Within optB88-vdW//rev-vdW-DF2, NH2 adsorbed on Mo(110) precovered with 1.7 (CH3)3CN per nm² (1.75 nm² cell) (remark: the same calculation in rev-vdW-DF2 missed its lab check on clean surfaces) is found to have a ΔEf [NH3(g)/H2(g) reference] of -1.28 eV.
OSiO adsorbed on Al/Ir-terminated IrAl(110) was studied in optB88-vdW//rev-vdW-DF2 (remark: the same calculation in rev-vdW-DF2 missed its lab check), where its formation energy (gas-phase references: H2O, SiH4, H2) equals -2.94 eV.
Ir(211) with adsorbed CH3O was studied in RPBE//rev-vdW-DF2 (remark: the same calculation in rev-vdW-DF2 missed its lab check), where its formation energy (gas-phase references: CH4, H2O, H2) equals 0.98 eV.
Within r2SCAN, N_O in low-density a-InGaZnO4 (4.75 g/cm³) (EF at CBM, vs. ½N2 and ½O2, original O-site coordination: 1 Ga (1.80 Å) + 2 Zn (1.91, 2.10 Å)) (remark: a learned potential made the glass; not checked against measurements, and a related check on crystals missed; one site in one model) is found to have a charged-state formation energy (q = +1) of 5.72 eV and a charged-state formation energy (q = -1) of 4.06 eV.
Ni(111) with adsorbed CHC(CH)OH was studied in rev-vdW-DF2 (remark: this method missed its lab check), where its formation energy (gas-phase references: CH4, H2O, H2) equals 3.39 eV.
Within rev-vdW-DF2, CH3C(CH)NCCH2 adspecies on the Si termination of CoSi2(111) (remark: this method missed its lab check) is found to have a formation energy (gas-phase references: CH4, NH3, H2) of 5.28 eV.
Within HSE06, a substitutional nitrogen impurity (N_O) in an amorphous oxide of In and Zn in the atomic ratio 1:5 (fourfold oxygen site, Zn–O bonds of 1.94, 1.94, 2.03 and 2.14 Å before substitution, εF at the CBM, ½N2 and ½O2 as references) (remark: a learned potential made the glass; not checked against measurements, and a related check on crystals missed; a single hole may be bound too weakly; one site in one model) is found to have a charged-state formation energy (q = 0) of 5.05 eV.
CHCHCH adsorbate on the aluminum-terminated (001) face of θ-CuAl2 was studied in RPBE//rev-vdW-DF2 (remark: the same calculation in rev-vdW-DF2 missed its lab check), where its ΔEf [CH4(g)/H2(g) reference] equals 3.69 eV.
Within r2SCAN+rVV10//rev-vdW-DF2, SiCl2CH2CHCH2 on the Ni/Si-terminated (111) surface of NiSi (remark: the same calculation in rev-vdW-DF2 missed its lab check) is found to have a formation energy referenced to gas-phase CH4, SiH4, HCl and H2 of -0.97 eV.
Rh(111) with adsorbed Rh(C2H4)(CO)2 was studied in r2SCAN+rVV10//rev-vdW-DF2 (remark: the same calculation in rev-vdW-DF2 missed its lab check; the slab's lower magnetic state isn't used), where its formation energy referenced to solid Rh and gas-phase CH4, H2O and H2 equals 3.73 eV.
Within rev-vdW-DF2, CH2C(C)C(C)CH2O adsorbed on Ru(0001) precovered with 11.8 O per nm² (1.02 nm² cell) (remark: this method missed its lab check on clean surfaces) is found to have a formation energy (gas-phase references: CH4, H2O, H2) of 9.20 eV and a change in adsorption energy relative to the clean surface (positive = weaker binding) of 3.34 eV.
a substitutional chlorine impurity (Cl_O) in an amorphous oxide of In and Zn in the atomic ratio 1:3 (site average, EF at the conduction-band edge, referenced to ½Cl2 and ½O2) was studied in DD-PBE0 (remark: a learned potential made the glass; not checked against measurements; the sites that gave a value needn't be typical; some sites trap no further electrons; some of its traps are shallow in r2SCAN, and may ionise in a larger cell), where its charged-state formation energy (q = -1) equals 3.85 eV.
Within RPBE//rev-vdW-DF2, BBB adspecies on the Al termination of RuAl(100) (remark: the same calculation in rev-vdW-DF2 missed its lab check) is found to have a ΔEf [BH3(g)/H2(g) reference] of -0.74 eV.
SiCl3 on Si-terminated C54-TiSi2(111) was studied in rev-vdW-DF2 (remark: this method missed its lab check), where its formation energy (gas-phase references: HCl, SiH4, H2) equals -3.26 eV.
cyclo[CCHCHCHCHCH] adsorbed on Si-terminated tetragonal MoSi2(112) precovered with 16.9 Si per nm² (surface cell area 1.24 nm²) was studied in rev-vdW-DF2 (remark: this method missed its lab check on clean surfaces; the surface itself rearranges; the layer rearranges into a lower form than its reference; the layer has a lower arrangement that the search missed), where its ΔEf [CH4(g)/H2(g) reference] equals 5.54 eV and its change in adsorption energy relative to the clean surface (positive = weaker binding) equals -0.17 eV.
CCCC on the Al/Ni-terminated (110) surface of NiAl was studied in rev-vdW-DF2 (remark: this method missed its lab check), where its ΔEf [CH4(g)/H2(g) reference] equals 8.13 eV.